* LaPdGa6 [P4/mmm]: r2SCAN+rVV10, with faces that a learned potential relaxed and DFT didn't nanoparticle formation energy ΔE_f at a size of 5 nm, using slab models relaxed only with a machine-learned interatomic potential -0.421 eV/atom
* Y4N3 [R-3m]: r2SCAN, with faces that a learned potential relaxed and DFT didn't nanoparticle formation energy ΔE_f at a size of 5 nm, using slab models relaxed only with a machine-learned interatomic potential -1.462 eV/atom
* orthorhombic LuAP: r2SCAN, with faces that a learned potential relaxed and DFT didn't nanoparticle formation energy ΔE_f at a size of 5 nm, using slab models relaxed only with a machine-learned interatomic potential -3.456 eV/atom
* GdV2O4 [Pnma]: r2SCAN+rVV10, with faces that a learned potential relaxed and DFT didn't nanoparticle formation energy ΔE_f at a size of 5 nm, using slab models relaxed only with a machine-learned interatomic potential -2.841 eV/atom